Simulation summary

[MACE-MPA-0 (machine-learned potential)] NbSn₃S₈ (P3̄m1) (remark: doubtful: it includes the strain energy of another functional's geometry): ΔE_mix vs. P3̄m1 SnS₂ and P3̄m1 NbS₂ = 30.12 meV atom⁻¹